compound	symmetry	system	method	remark	CBM effective mass [m0]
Al4Se4BrClI2	P1	on the lattice of Al4Te4BrClI2	rev-vdW-DF2	-	0.53
trigonal ordered Ga0.75Al0.25P0.25As0.75	P3m1	-1% (10-10) biaxial strain	r²SCAN+D3(BJ)	-	0.17
orthorhombic C7Cl9N	Fdd2	-	r²SCAN+D4	doubtful	4.51
monoclinic CaPb2O5	C2/c	-	GLLB-SC	-	0.30